{"compound": "ring cleavage of surface-bound cyclo[CCCCHCHCH] to give the open-chain species CCHCHCHCC* on Ir(111)", "method": "optB88-vdW//rev-vdW-DF2", "remark": "the same calculation in rev-vdW-DF2 missed its lab check", "activation energy from the adsorbed reactant [eV]": 1.04}
{"compound": "reaction H2* → 2 H* on Si-terminated tetragonal MoSi2(112) precovered with 3.2 CH per nm²", "system": "surface cell area 1.24 nm²", "method": "RPBE//rev-vdW-DF2", "remark": "the surface itself rearranges", "activation energy from the adsorbed reactant [eV]": 0.66, "transition-state energy relative to the separately adsorbed products [eV]": 1.91, "E_TS − E(gas-phase reactant) [eV]": 0.68}
{"compound": "the reaction CCCC* → 2 C2* on Al-terminated γ-TiAl(110)", "method": "r2SCAN+rVV10//rev-vdW-DF2", "remark": "the same calculation in rev-vdW-DF2 missed its lab check; the slab's lower magnetic state isn't used", "activation energy from the adsorbed reactant [eV]": 0.84}
{"compound": "reaction MoO(PhEt)* → Mo(PhEt)* + O* on Mo(110)", "system": "PhEt: ethylbenzene", "method": "rev-vdW-DF2", "remark": "this method missed its lab check; the saddle has no imaginary mode on a rigid slab", "activation energy from the adsorbed reactant [eV]": 0.79}
{"compound": "formation of adsorbed cyclopentadiene and H* from cyclo[CH2CH2CHCHCH]* on Pt(111)", "method": "optB88-vdW//rev-vdW-DF2", "remark": "the same calculation in rev-vdW-DF2 missed its lab check", "activation energy from the adsorbed reactant [eV]": 0.81}
{"compound": "dissociation of adsorbed CH3CH2CH2CH into adsorbed CH3CH2CH2C and H on the N/Ti-terminated TiN(100) surface", "method": "RPBE//rev-vdW-DF2", "activation energy from the adsorbed reactant [eV]": 1.12}
{"compound": "dissociation of adsorbed Ta(CH3)3Cl into Ta(CH3)3* and Cl* on Si-terminated TaSi2(10-12)", "method": "rev-vdW-DF2", "remark": "this method missed its lab check", "activation energy from the adsorbed reactant [eV]": 0.35}
{"compound": "decomposition of surface-bound Rh(CH2CHCH2)2 to surface-bound Rh(CH2CHCH2)(CH2CHCH) and hydrogen adatom on Rh(111)", "method": "rev-vdW-DF2", "remark": "this method missed its lab check", "activation energy from the adsorbed reactant [eV]": 0.34}
{"compound": "reaction SiH2OCH(CH2N(CH3)2)(CH3)* → SiHOCH(CH2N(CH3)2)(CH3)* + H* on Ni/Si-terminated NiSi(010) (axes b < a < c)", "method": "r2SCAN+rVV10//rev-vdW-DF2", "remark": "the same calculation in rev-vdW-DF2 missed its lab check; further bonds break past the saddle", "activation energy from the adsorbed reactant [eV]": 0.37}
{"compound": "reaction ZrI3* → ZrI2* + I* on Si-terminated ZrSi2(021) (axes c < a < b)", "method": "optB88-vdW//rev-vdW-DF2", "remark": "the same calculation in rev-vdW-DF2 missed its lab check", "activation energy from the adsorbed reactant [eV]": 0.46}
{"compound": "reaction Mo(OH)* → Mo* + OH* on Mo/N-terminated β-Mo2N(001)", "method": "r2SCAN+rVV10//rev-vdW-DF2", "remark": "the same calculation in rev-vdW-DF2 missed its lab check", "activation energy from the adsorbed reactant [eV]": 0.93}
{"compound": "CH3NCH(ads) → CH3N(ads) + CH(ads) on CoSi2(111) (Si termination, Si precoverage 13.5 nm⁻²)", "system": "surface cell area 1.12 nm²", "method": "RPBE//rev-vdW-DF2", "remark": "the surface itself rearranges", "activation energy from the adsorbed reactant [eV]": 1.27, "transition-state energy relative to the separately adsorbed products [eV]": 2.00, "transition-state destabilisation relative to the clean surface, both energies referenced to the gas (positive = less stable) [eV]": -0.05}